formula, symmetry, method, distance to the next valence band [eV]
KCaCl3, Pm-3m, r2SCAN+rVV10, 0.00